DFT results

1. perovskite YGaO<sub>3</sub> in #62: LDA calculated bandgap 3.93 eV
2. MgCrF<sub>6</sub> in #148: HSE06 (remark: doubtful) calculated bandgap 3.10 eV
3. ordered HfSSe<sub>0.5</sub>Te<sub>0.5</sub> in #156, lattice parameters set to Ti<sub>2</sub>S<sub>2</sub>SeTe values: HSE06 calculated bandgap 0.00 eV
4. YSc2Al3N6 in P3m1: HSE06 calculated bandgap 1.08 eV